Calculated properties

Crystal; Space group; System; Method; Result
antifluorite lithium telluride; -; (331) surface plane; DFT (r2SCAN); γ_surf 0.3 J m-2
Ba₃Ir₂O₉; P6₃/mmc, No. 194; -; DFT (r2SCAN); formation energy per atom -1.9 eV/atom
FeO (iron(II) oxide); C2/m, No. 12; -; a symmetry test for polarity (on r2SCAN's structure); ideal switching field 0 MV/cm
Zr₂CdC; R3̄m, No. 166; -; DFT (PBEsol); "modulus of rigidity (G) 60 GPa; modulus of elasticity 154 GPa"
HfGeCl₆; R3, No. 146; -; Meep, on r2SCAN with the gap of HSE06; "WGP extinction ratio at 193 nm 22.9 dB; transmittance of the wire-grid polariser at a wavelength of 193 nm 34 %"
BeGeAs₂; I4̄2d, No. 122; -; DD-RSH-CAM with spin-orbit coupling; computed band gap Eg 1.2 eV
VBO₄; I4₁/amd, No. 141; wavelength: 450, thickness: 1000, diameter: 30, bias: 2, gap: HSE06, bands: semilocal; HSE06, without spin-orbit coupling; computed energy gap of the photodiode's absorbing layer 2.39 eV
Ag₃Sn₃Ge₂P₆; I4̄3m, No. 217; -; hybrid DFT (HSE06); computed band gap Eg 1.4 eV